Crystal	Space group	System	Theory	Remark	Result
Si-O bond scission at a Si(OH)-O vertex of a Si$_{4}$O$_{6}$ cage with H at all other vertices, by H$_{3}$PO$_{4}$ in aqueous solution (SiO$_{2}$ cluster model)	-	1 M etchant, 3 more waters treated explicitly, associative channel	PBE0-D3(BJ)/SMD//B3LYP-D4	this method missed its lab check; the change with temperature is unreliable	log10 of the Eyring rate constant per bond (s⁻¹) at 80 °C and 1 M etchant 3.9; log10 of the Eyring rate constant per bond (s⁻¹) at 160 °C and 1 M etchant 3.5
reaction IrCp(CO)2* → Ir(cyclo[CCHCHCHCH])(CO)2* + H* on Ir(211) precovered with 5.5 H per nm²	-	slab cell with a surface area of 1.82 nm²	harmonic transition-state theory on rev-vdW-DF2	this method missed its lab check on clean surfaces' barriers; may be too fast, as any rise to the separated fragments isn't counted	log10 of the probability of reaction per impinging gas molecule at 300 °C, provided the layer does not block it 0.0
hexagonal Ru (elemental ruthenium)	P6$_{3}$/mmc	Ni randomly substituted for Ru, defect-to-lattice-site ratio 3.1:100	r²SCAN on PBEsol geometries	-	approximate relative contribution of ruthenium to the PDOS at E$_{F}$ 96 %; approximate relative contribution of nickel to the PDOS at E$_{F}$ 4 %
hydroxylated monoclinic ZrO$_{2}$($\bar{1}$11) surface (4.5 bridging OH/nm²)	-	C atom (bonded to 2 H and 2 C; one of 2 alike) of intact adsorbed BuOH, surface coverage 0.75 nm⁻²	PBEsol ΔSCF on r²SCAN+rVV10 geometries	not checked against measurements; a bond of the surface opens	core-level C 1s binding-energy shift (relative to C bonded to 2 H and 2 C in gaseous BuOH, a mean over 2 such atoms) -0.53 eV
a-SiO$_{2}$ terminated by OH at an areal density of 4.1 nm⁻²	-	band of the O-H stretch of hydrogen-bonded OH bonded to Si (the 2nd highest in wavenumber of 3 such; one mode per cell) at the reacting site after the step O-H* + SiMe3(OMe) → O-SiMe2(OMe)* + CH4, 1.5 nm² per periodic cell	r²SCAN+rVV10	one small patch, and a learned potential made the glass; the product may have lower forms	bond length averaged over the stretching bonds 0.982 Å; Cartesian interatomic force constant along the bond 39.6 eV/Å²; H···O hydrogen-bond length 1.66 Å
NiCl(ads) on NiAl(100) with Al termination	-	-	rev-vdW-DF2	-	nearest-neighbour Ni_ads–Al_surf distance 2.34 Å; minimum Ni(ads)-Ni(surf) bond distance 2.77 Å; nearest-neighbour Cl_ads–Al_surf distance 2.32 Å; Ni–Cl bond distance in the adsorbate 2.26 Å
Se vacancy near the amorphous Al$_{2}$O$_{3}$/monolayer WSe$_{2}$ interface	-	distance 1.6 Å from interface 1 into the WSe$_{2}$ monolayer, site bonded to 3 W atoms	HSE06+D3(BJ)	one site in one model; one charge is only metastable; includes a wider rearrangement of the stack; this method missed its lab check	optical (-1 → -2) transition level above the monolayer WSe$_{2}$ VBM 2.12 eV; structural relaxation energy after vertical charging, q = -1 to q = -2 0.25 eV; optical (-2 → -1) transition level above the monolayer WSe$_{2}$ VBM 1.63 eV; structural relaxation energy after vertical charging, q = -2 to q = -1 0.23 eV; configuration coordinate displacement ΔQ for the -1/-2 transition 2.7 amu^½ Å
W	Im-3m	Ar trapped at a vacancy, Ar next to 14 W	r2SCAN	-	shortest Ar-W interatomic distance 2.78 Å; distance from Ar to the nearest ideal W lattice site (vacant) 0.00 Å